Task: estimate the transition-state theory on HSE06-D3(BJ)//r2SCAN+rVV10 result for the reaction O-Ga(NMe2)2* + H → O-Ga(NMe2)* + HNMe2 (ligand's removal by a hydrogen atom; following O-H* + Ga(NMe2)3 → O-Ga(NMe2)2* + HNMe2; the grafted Ga is bonded to one O and one OH of the surface) on α-cristobalite SiO2(101) with single silanols (one OH per surface Si) at 4.9 per nm² (A = 1.63 nm² per surface cell) (remark: not checked against measurements; the saddle may be that of another motion).
Answer: log10 of the rate of crossing the barrier in s⁻¹ (from the gas at 1 Torr, per free site, 100 °C) 3.6, log10 of the rate of crossing the barrier in s⁻¹ (from the gas at 1 Torr, per free site, 200 °C) 4.0, log10 of the rate of crossing the barrier in s⁻¹ (from the gas at 1 Torr, per free site, 300 °C) 4.2 and log10 of the rate of crossing the barrier in s⁻¹ (from the gas at 1 Torr, per free site, 400 °C) 4.4

Q: What does transition-state theory on HSE06-D3(BJ)//r2SCAN+rVV10 give for the etch step (*Si)(*SiH)2Si• + NF3(g) → (*Si)(*SiH)2SiF + NF2(g) (the dangling bond taking F from NF3) on H/Si(110) at a coverage of one H on every top-layer Si atom (simulation cell of 1.25 nm²) (remark: this method missed its lab check on barriers; semilocal DFT tends to lower or remove radicals' barriers)?
A: The log10 of the rate of crossing the barrier in s⁻¹ (from the gas at 1 Torr, per free site, 25 °C) is 0.0, the log10 of the rate of crossing the barrier in s⁻¹ (from the gas at 1 Torr, per free site, 250 °C) is 1.4, the log10 of the rate of crossing the barrier in s⁻¹ (from the gas at 1 Torr, per free site, 600 °C) is 2.4 and the log10 of the rate constant of crossing the barrier in s⁻¹ (from the adsorbed state, 25 °C) is 9.1.